Calculated properties

With B2GP-PLYP-D3(BJ)//ωB97X-D3(BJ), we obtain for the gas-phase dissociative ionization e⁻ + MoCp(OH)2 → MoCp(OH)⁺ + OH + 2 e⁻ (remark: not checked against measurements; a ground state's spin is unsure) a thermochemical threshold energy at 0 K of 9.79 eV.